Computed values

compound  symmetry  case  method  remark  result
Cu(CH3C(O)CHC(CH2)O)(acac) adsorbed on Al-terminated θ-CuAl2(001)  -  acac: acetylacetonate  optB88-vdW//rev-vdW-DF2  the same calculation in rev-vdW-DF2 missed its lab check; the surface itself rearranges; a bond is so stretched that an adsorbate may be little more than its pieces  ΔEf [Cu(s), CH4(g), H2O(g), H2(g) reference] 6.05 eV
beta-Ga2O3  -  C substitutional on O, minimum-energy configuration at every charge state  DFT-HSE06  not checked against measurements  E_f(strained) − E_f(unstrained) for q = +4 at EF = E_VBM, hydrostatic ΔV/V0 = -1.5% 179 meV; E_f(strained) − E_f(unstrained) for q = +4 at EF = E_VBM, hydrostatic ΔV/V0 = +1.5% -192 meV; ΔE_form (-2% biaxial strain, (001) plane, q = +4, EF at VBM) 267 meV; ΔE_form (+2% biaxial strain, (001) plane, q = +4, EF at VBM) 41 meV; ΔE^f (q = +4, EF = Ev, σ ∥ [100], ε = -1%) 46 meV; ΔE^f (q = +4, EF = Ev, σ ∥ [100], ε = +1%) -48 meV
a-GaZnO (Ga:Zn = 1:1)  -  Zn atom (neighbours O at 1.95, 1.96 and 2.15 Å; H at 1.64 Å; nearest metal Ga at 2.81 Å; 1.64 Å from the defect) at an O vacancy holding one H (charge -1; as H on metal; the missing O was bonded to 2 Ga and 2 Zn; nearest metals Ga at 1.5 Å, Ga at 1.6 Å, Zn at 1.9 Å, Zn at 2.4 Å and Zn at 2.9 Å)  LAK ΔSCF on r²SCAN geometries  not checked against measurements; a learned potential made the glass; metals trap two of the electrons, and in HSE06 such forms are almost never as stable as charge +1; without the cell's charged background, about 0.2 eV higher per unit of positive charge  zinc 2p core-level binding energy minus its mean value in the film without defects -0.25 eV
pristine AlN(10-10)  -  In atom (bonded to 3 C, and to 2 N and Al of the surface) of intact adsorbed InMe3, coverage 1.08 × 10¹⁴ cm⁻²  PBEsol ΔSCF on r²SCAN+rVV10 geometries  not checked against measurements; partly dissociated, with a bond stretched by over 18%; at best metastable, as a reacted form is lower  In 3d5/2 CLS w.r.t. In bound to 3 C in gaseous Me3In -0.60 eV
zinc blende InP  -  Ga substitutional on P, q = -2  DFT-r2SCAN  -  average net Bader charge of 4 indium atoms at a distance of 2.5 Å from the defect centre 0.56 e; average net Bader charge of 11 phosphorus atoms at a distance of 4.2 Å from the defect centre -0.84 e
the gas-phase dissociative electron attachment e⁻ + Ti(vinyl)Cl3 → Ti(vinyl)Cl2⁻ (rearranged) + Cl  -  -  r²SCAN-D4//ωB97X-D3(BJ)  not checked against measurements  thermodynamic threshold energy at 0 K 2.87 eV
β-Si3N4(0001) with 6.0 OH/nm² and 6.0 NH/nm²  -  reaction O-H* + HfCl4 → O-HfCl3* + HCl at a full inhibitor layer of bis(dimethylamino)dimethylsilane (bound by SiMe2(NMe2)2 + H* → SiC4H12N* + C2H7N; 2.0 per nm²), less one molecule per cell,, in-plane cell area 1.50 nm², pressure of the gas 10 Pa  transition-state theory on r²SCAN+rVV10  not checked against measurements; from a constrained structure, not a true saddle; the slab has a lower form; with estimated vibrations  base-10 logarithm of the per-site net rate in s⁻¹ at 150 °C, assuming no competing reactions -4.8; base-10 logarithm of the per-site net rate in s⁻¹ at 250 °C, assuming no competing reactions -1.4; base-10 logarithm of the per-site net rate in s⁻¹ at 350 °C, assuming no competing reactions 0.1
monoclinic HfO2  P21/c, no. 14  complex of a Nb substitutional on Hf and a missing O atom, on O bonded to 3 Hf at 2.08 Å on average, magnetization 0 μB per cell at charge +3 and 1 μB per cell at charge +2  DFT-r2SCAN  the pair isn't bound at some charges; this method missed its lab check  (3+/2+) CTL above the VBM 2.28 eV; (3+/2+) CTL below the CBM 2.30 eV